First-principles data

At the LDA level, Cd4Hg2S4TeSe (P1) (+4.5% biaxial strain in the (001) plane, other dimensions held) shows an energy relative to the unstrained cell of 39.78 meV/atom and a mean in-plane stress, positive in tension of 4.858 GPa.
According to r2SCAN, B5N4Sb (I-4) has a lowest optical phonon at the zone centre (negative if imaginary) of 301.7 cm⁻¹.
At the r2SCAN level, the Hf-Ti-Fe-Al compound HfTi2Fe3Al6 (Imm2) (at the lattice parameters of HfTi2Ru3Al6) (remark: without LO-TO splitting) shows a highest zone-center phonon frequency of 386 cm-1.
According to r2SCAN+rVV10, ordered W0.75Mo0.25Se2 (P-6m2) (at the lattice parameters of W3MoS8) (remark: without LO-TO splitting) has a highest zone-center phonon frequency of 372 cm-1.
At the MS2 level, the cesium silver gold telluride Cs2AgAuTe2 (P-6m2) (remark: doubtful: it includes the strain energy of another functional's geometry) shows a formation energy of -0.66 eV/atom.
At the r2SCAN level, the calcium magnesium bismuth hydride CaMgBiH (P4/nmm) shows a density of 5.170 g/cm³, a mean distance to the nearest neighbour of 2.672 Å, a lattice constant a of 4.430 Å, a lattice constant c of 8.980 Å and a mean distance from the Ca site to its 4 nearest neighbours of 2.429 Å.
According to HSE06, NaTlSeS2 (Cc) (remark: doubtful: it includes the strain energy of another functional's geometry) has an energy of mixing from NaTlS3 and NaTlSe3 in the Cm structure of 5.209 meV/atom.
At the r2SCAN level, the copper platinum fluoride CuPtF6 (R-3) shows a net magnetic moment of 0.12 μB/atom.
According to PET-OMAD-S (machine-learned potential), RhAsSe (P213) (biaxial ε∥ = +0.75%, (111) plane) has a volume of 17.5 Å³/atom.
In experiments on MoC (hexagonal), the Poisson's ratio is 0.204. In experiments on MoC (phase not stated), the Debye temperature is 620 K. According to PET-OMAD-S (machine-learned potential), gamma-MoC (P-6m2) has an elastic constant C44 of 210.7 GPa, a highest zone-centre vibration of the computed cell of 590.4 cm⁻¹, a Poisson's ratio (Hill average) of 0.231, a longitudinal speed of sound in a polycrystal of 8.293 km/s, a transverse speed of sound in a polycrystal of 4.905 km/s and an elastic Debye temperature of 746.9 K.
According to rVV10, TiP2O6F2 (P-3m1) has a volume of 13.0 Å³/atom.
At the PET-OMat-S (machine-learned potential) level, the barium titanium tin oxide Ba2TiSnO6 (Fm-3m) (pressurized to 3 GPa) shows a volume of 13.6 Å³/atom.
According to r2SCAN+D3(BJ), NaCu2PSe4 (I-42m) has a mean electron effective mass of 0.20 m_e.
According to PET-OMAD-S (machine-learned potential), the yttrium silicide YSi2 (I4/mmm) (remark: without LO-TO splitting) has a highest zone-center phonon frequency of 489 cm-1.
According to BEEF-vdW, the Sc-Pd-Ag compound ScPdAg (I4mm) has a density of states within about 0.2 eV of the Fermi level of 0.606 states/eV per atom and a mean Fermi velocity of 4.149 10⁵ m/s.
According to HSE12, the V-Cu compound VCu3 (Pm-3m) has a net magnetic moment of 0.98 μB/atom.
According to optB88-vdW, RbKTl2In4Te4 (C2/m) (remark: doubtful: it includes the strain energy of another functional's geometry) has a formation energy of -0.42 eV/atom.
At the PET-MAD-S 1.6+D3(BJ) (machine-learned potential) level, MgZn2S2Te (P3m1) shows a lowest optical phonon at the zone centre (negative if imaginary) of 50.37 cm⁻¹.
At the PBEsol level, SrLi2GeS2Se2 (C2) (biaxial ε∥ = +1%, (001) plane) shows a volume of 22.2 Å³/atom.
According to MACE-MPA-0 (machine-learned potential), the lanthanum gold telluride LaAuTe2 (C2/m) (remark: doubtful: it relaxed to a cell whose proportions differ from the given one's by over 8%) has a formation energy of -0.99 eV/atom.
At the r2SCAN level, In3SbS2 (Immm) (pressurized to 0.5 GPa) shows a lowest optical phonon at the zone centre (negative if imaginary) of -55.81 cm⁻¹.
According to r2SCAN, the V-Nb compound V6Nb (R-3) has a density of states within about 0.2 eV of the Fermi level of 1.536 states/eV per atom.
According to r2SCAN, the Pd-Pt-Bi compound PdPt2Bi2 (R-3m) (biaxial ε∥ = +2%, (0001) plane) has a density of states within about 0.2 eV of the Fermi level of 0.421 states/eV per atom, an energy relative to the unstrained cell of 8.562 meV/atom and a mean in-plane stress, positive in tension of 3.066 GPa.
At the MACE-MPA-0 (machine-learned potential) level, the Ta-Ir compound Ta3Ir (Pm-3n) shows a bulk modulus of 328 GPa.
At the PBEsol on HSE06 bands + SOC level, AlB2N3 (Cm) (pressurized to 12 GPa) shows an electron mobility at 300 K (mean over directions) of 104.5 cm²/(V s).
According to r2SCAN+SOC, HfTi3C2N2 (Pmmm) has a density of states within about 0.2 eV of the Fermi level of 0.277 states/eV per atom.
At the LDA level, the Hf-Mn-Ru compound Hf2MnRu (Fm-3m) shows a density of states within about 0.2 eV of the Fermi level of 0.853 states/eV per atom, a mean Fermi velocity of 3.757 10⁵ m/s, a spin polarisation near the Fermi level of -19.89 % and a largest spin moment on one atom of 0.250 μB.
At the r2SCAN level, the Ta-Zn compound Ta5Zn (P-62m) (remark: without LO-TO splitting) shows a highest zone-center phonon frequency of 185 cm-1.
At the PET-OMat-S (machine-learned potential) level, Na2Ga2OSe3 (C2) (-0.5% strain applied along the [010] axis) shows an energy relative to the unstrained cell of 0.068 meV/atom and a uniaxial stress, positive in tension of -0.184 GPa.
According to r2SCAN, BeAg2SnS4 (I-4) has a lattice constant a of 5.733 Å, a lattice constant c of 10.32 Å, a density of 4.617 g/cm³ and a mean distance to the nearest neighbour of 2.267 Å.
At the PBEsol level, CaGa2Bi2O7 (R32) shows a mean electron effective mass of 0.91 m_e.
At the rev-vdW-DF2 level, Nb5Cu (Cmmm) shows a density of states within about 0.2 eV of the Fermi level of 1.086 states/eV per atom.